Simulation summary

At the SevenNet-l3i5 (machine-learned potential) level, AgAsO3 (R3m) shows a lowest ω_opt(Γ) (< 0 if imaginary) of -123.4 cm^-1.
At the GLLB-SC level, sphalerite-type CdSe shows a calculated energy band gap of 1.44 eV. As measured, it has a band gap of 1.7 eV (sphalerite, 300 K, direct).
At the PBE level, TlAgNiF4 (I4mm) shows a net magnetization of 0.29 Bohr magnetons per atom.
At the r²SCAN level, Ti₂Si₃C₅ (R3m, rhombohedral) (+0.8% uniaxial strain along [1-100]) (remark: doubtful) shows a directional harmonic mean hole mass ⟨1/mh*⟩⁻¹ of 0.757 m_0.
According to HSE06, ordered Ge₀.₇₅Si₀.₂₅ (P3̄m1, trigonal) (+0.8% uniaxial strain along [0001]) has a calculated energy band gap of 0.77 eV.
At the r²SCAN level, InNiF₄ (Pbcn, orthorhombic) shows a net magnetization of 0.00 Bohr magnetons per atom.
According to PBE, Sc₂GaAlO₆ (Cm, monoclinic) (remark: doubtful) has a directional harmonic mean hole mass ⟨1/mh*⟩⁻¹ of 2.263 m_0.
At the PBE level, K2CdSe2O6 (R-3m) (+1% biaxial strain in the (0001) plane) shows a low-frequency dielectric constant of 12.2.
At the rev-vdW-DF2 level, NiGa2S4 (C2/m) shows a lattice parameter a of 6.272 Å, a length of lattice vector b of 3.613 Å, a c lattice constant of 12.01 Å, a ρ_calc of 3.982 g/cc, a mean distance to the closest neighbouring atom of 2.285 Å and a β (conventional cell) of 90.22 deg.
According to HSE06@PBE, SnSi3C4 (P3m1) has a calculated energy band gap of 1.95 eV.
At the PBEsol level, Co₃Ni₄Ge₄ (P3m1, trigonal) shows a heat of formation of -0.25 eV atom⁻¹.
At the PBE level, YFe₆Ga₆ (Immm, orthorhombic) shows an atomic volume of 14.2 Å^3/atom.
According to PET-MAD-S 1.6 (machine-learned potential), ZrSn2N4 (Pm) has a lowest ω_opt(Γ) (< 0 if imaginary) of 33.74 cm^-1.
At the rVV10 level, WMoSTe₃ (P3m1, trigonal) (-2% uniaxial strain along [1-100]) (remark: without LO-TO splitting) shows a highest optical phonon frequency at Γ of 364 cm^-1.
According to LDA, Sc4InN5 (R-3m) has a heat of formation of -1.84 eV atom⁻¹.
According to r²SCAN, TiAs (F4̄3m, cubic) has an atomic volume of 23.6 Å^3/atom.
According to PET-OMAD-S (machine-learned potential), TaCu (P4/mmm, tetragonal) has an atomic volume of 14.5 Å^3/atom.
At the CHGNet 0.3.0 (machine-learned potential) level, Ti (Im3̄m, cubic) shows an energy relative to hcp of 16.01 meV/atom.
At the PBE level, Mn₇FeNi₈ (Fmmm, orthorhombic) (+1% uniaxial strain along [100]) shows a lattice parameter a of 5.725 Å, a length of lattice vector b of 11.38 Å, a c lattice constant of 12.13 Å, a ρ_calc of 7.647 g/cc, a mean distance to the closest neighbouring atom of 2.509 Å and a shortest Ni–neighbor distance in the first coordination shell of 2.499 Å.
According to vdW-DF-C09, a 2D form of P (+0.8% biaxial strain in its plane) has an E(ε) − E(0) of 1.219 meV/atom and an avg. in-plane σ2D (tension > 0) of 0.686 N/m.
At the GLLB-SC level, Sr₂AlSbO₆ (Fm3̄m, cubic) shows a calculated lowest direct band-gap energy E_dir of 4.886 eV.
At the r²SCAN level, Ta₂NbN₃ (P3, trigonal) (-0.8% uniaxial strain along [11-20]) shows a lattice parameter a of 5.217 Å, a c lattice constant of 5.827 Å, a ρ_calc of 12.08 g/cc, a mean distance to the closest neighbouring atom of 2.080 Å, a shortest Nb–neighbor distance in the first coordination shell of 2.044 Å and a longest Nb–neighbour distance in the first coordination sphere of 2.185 Å.
According to LDA, LaSi₆ (Cmcm, orthorhombic) has a heat of formation of -0.20 eV atom⁻¹.
According to PBE, BiPSe4 (Cm) has an atomic volume of 33.5 Å^3/atom.